Simulation summary

crystal  symmetry  system  method  result  observed
Li3YAs2  C2/m  -  N12  calculated energy band gap 0.00 eV  -
Ti4NiZn intermetallic  P4/mmm  -  DFT-r2SCAN  lattice parameter a 2.978 Å; c lattice constant 10.33 Å; ρ_calc 5.723 g/cm3; average nearest-neighbor distance 2.682 Å; mean Ti–neighbor distance (12 nearest neighbors) 2.820 Å  -
fergusonite LaNbO4  -  +1.6% [001] uniaxial strain, lateral dimensions fixed  DFT-PBEsol  minimum optical phonon frequency ω_min at the Γ point (imaginary modes negative) 107.4 cm^-1; orientationally averaged electronic relative permittivity ε_r,∞ 4.879; orientationally averaged refractive index in the long-wavelength limit 2.209  unstrained LaNbO4 (C2/c): refractive index 2.087 (at 589 nm, least principal value)
niobium sulfide (Nb2S5)  C2/c  -  DFT-PBEsol  mean atomic volume 19.8 Å³ per atom  -
cesium silver tantalum selenide (Cs2AgTaSe4)  Fddd  -1% axial strain in the [010] direction  DFT-r2SCAN  mean atomic volume 36.1 Å³ per atom  -
Sc3IrIn2Al3 intermetallic  P-62m  -  DFT-PBEsol  formation enthalpy -0.64 eV atom⁻¹  -
lithium silver scandium sulfide (LiAgSc2S4)  I-4  -  AM05  formation enthalpy -1.28 eV atom⁻¹  -
ordered PbS0.8Te0.2  I-4m2  -  HISS  calculated energy band gap 1.04 eV  -